Computed values

Formula & Space group & Case & Functional & Remark & Substitution energy E$_{sub}$ [eV] \\
\hline
AgAl & R-3m & Ga substituting for Al (next to 3 Ag and 9 Al), 1 in 16 & r2SCAN+SOC & doubtful: it includes the strain energy of another functional's geometry & 0.15 \\
D022 niobium trialuminide & - & As$_{\mathrm{Al}}$ center (site 1 of 2), 1 out of 27 & HSE06 & - & 1.40 \\
monoclinic HfRuCo$_2$B & P2/m & Ag$_{\mathrm{Ru}}$ center, 1 out of 6 & r2SCAN & - & 2.87 \\
SrCa2Ga2 & I4/mmm & Ta substituting for Sr, 1 in 5 & HSE06 & - & 3.92 \\
tetragonal TaW$_6$Mo & P4/mmm & Nb$_{\mathrm{Ta}}$ center, 1 out of 4 & r2SCAN+SOC & - & 0.18 \\
trigonal Co$_5$Ni$_2$Ge$_4$ & P3m1 & Ga$_{\mathrm{Co}}$ center (next to 7 Co, 6 Ge and 1 Ni), 1 out of 15 & MACE-MPA-0 (machine-learned potential) & - & 0.08 \\
ScAu2Al & Fm-3m & Ga substituting for Al, 1 in 8 & PET-OMAD-S (machine-learned potential) & - & 0.29 \\
trigonal In$_6$NP$_5$ & P3m1 & As$_{\mathrm{N}}$ center, 1 out of 4 & r2SCAN+D3(BJ) & - & -1.93 \\
rhombohedral Na$_4$RuH$_6$ & R$\bar{3}$c & Re$_{\mathrm{Ru}}$ center, 1 out of 4 & PET-OMat-S (machine-learned potential) & - & 1.79 \\
SSeTeZn3 & No. 44 & Cl_Se center, substitution level 1/5 & MACE-MPA-0 (machine-learned potential) & - & 0.10 \\
Hf5Ru3 & P4/mmm & Au substituting for Ru (site 1 of 2), 1 in 12 & r2SCAN & - & 0.63 \\
rock-salt ScN & Fm-3m & Ca substituting for Sc, 1 in 27 & HSE06 & - & 4.43 \\
tetragonal titanium disulfide & I4$_1$/amd & Sn$_{\mathrm{Ti}}$ center, 1 out of 8 & PBEsol & - & 3.37 \\
tetragonal ordered Ag$_3$Ga$_{0.5}$Al$_{0.5}$ & P4/mmm & Cd$_{\mathrm{Ag}}$ center (next to 8 Ag and 4 Ga), 1 out of 24 & HSE06 & - & 0.03 \\
monoclinic Sr$_3$Au$_4$Cu$_2$ & C2/m & Mn$_{\mathrm{Cu}}$ center, 1 out of 6 & PBEsol & - & 1.16 \\
Ca2ScSbO6 & P21/c & As substituting for Sb, 1 in 4 & PBEsol & - & 0.75 \\
monoclinic In$_2$GaP$_2$As & Cm & Ge$_{\mathrm{P}}$ center (site 2 of 4), 1 out of 12 & HSE06 & doubtful: it includes the strain energy of another functional's geometry & 1.95 \\
molybdenum dichloride dioxide & - & F$_{\mathrm{O}}$ center (site 2 of 2) in a sheet, 1 out of 8 & HSE06 & - & -0.92 \\
rhombohedral BaCa$_2$Mg$_2$Sn$_2$ & R$\bar{3}$m & Ag$_{\mathrm{Mg}}$ center, 1 out of 8 & PET-OMAD-S (machine-learned potential) & - & -0.30 \\
rock-salt tin telluride & - & Co$_{\mathrm{Sn}}$ center, 1 out of 16 & MACE-MPA-0 (machine-learned potential) & - & 1.77 \\
tetragonal yttrium dicarbide & I4/mmm & Cl$_{\mathrm{C}}$ center, 1 out of 16 & r2SCAN+SOC & doubtful: it includes the strain energy of another functional's geometry & 1.42 \\
Co2Pd3Ni3 & Cm & Ag substituting for Pd (next to 2 Co, 5 Ni and 5 Pd), 1 in 9 & r2SCAN+rVV10 & doubtful: it includes the strain energy of another functional's geometry & 0.55 \\
kesterite CZTS & - & As$_{\mathrm{Zn}}$ center, 1 out of 4 & HSE06 & doubtful: it includes the strain energy of another functional's geometry & 4.33 \\
tetragonal Sc$_3$ZrGa$_{12}$ & P4/mmm & Nb$_{\mathrm{Sc}}$ center (site 2 of 2), 1 out of 6 & r2SCAN & - & 1.47 \\
tetragonal La$_3$RuTe$_2$ & I4/mmm & K$_{\mathrm{La}}$ center (6-fold site), 1 out of 15 & MS-PBEl & doubtful: it includes the strain energy of another functional's geometry & 1.76 \\
tetragonal HfPd$_{12}$In$_3$ & P4/mmm & Pt$_{\mathrm{Pd}}$ center (site 2 of 5), 1 out of 24 & PBEsol & - & 0.07 \\
C15 lanthanum dialuminide & - & Pb$_{\mathrm{Al}}$ center, 1 out of 32 & rev-vdW-DF2 & doubtful: it includes the strain energy of another functional's geometry & 0.55 \\
tetragonal TiWN & I4$_1$md & P$_{\mathrm{N}}$ center, 1 out of 10 & r2SCAN & - & 3.55 \\
B2 PdCu & Pm$\bar{3}$m & Ag$_{\mathrm{Pd}}$ center, 1 out of 16 & r2SCAN & - & 0.14 \\
orthorhombic Ta$_4$W$_3$Ir & Pmmm & Zr$_{\mathrm{Ta}}$ center (next to 2 Ir and 6 W), 1 out of 16 & HSE06 & - & 0.61 \\
francium potassium chloride (FrKCl2) & R-3m & rubidium atom occupying a potassium lattice site, substituted fraction x = 1/7 & PBEsol & - & -0.01 \\
tetragonal perovskite potassium niobate & - & F$_{\mathrm{O}}$ center (next to 2 Nb), 1 out of 24 & PBEsol & doubtful & -0.97 \\